{"formula": "barium iridium trioxide", "sg": "P63/mmc, #194", "xc": "r²SCAN", "L* (CIELAB colour)": 41, "redness (a*)": 4, "yellowness (b*)": -9, "CIELAB chroma C*": 10}